## α-Al<sub>2</sub>O<sub>3</sub> in R-3c, pair made of Hf at the Al position and an O self-interstitial, charge 0, spin 1/2, about C1 symmetry, nucleus: O with 3 Al at 1.84 to 1.98 Å and 1 O at 1.88 Å, with the most spin
HSE results
remark: this charge is never the stable one
¹⁷O A-tensor eigenvalue of smallest magnitude: 30.6 MHz
¹⁷O principal hyperfine coupling constant (middle by magnitude): 31.2 MHz
¹⁷O A-tensor eigenvalue of largest magnitude: -246 MHz
core-polarisation term of the isotropic ¹⁷O HFCC: 78.5 MHz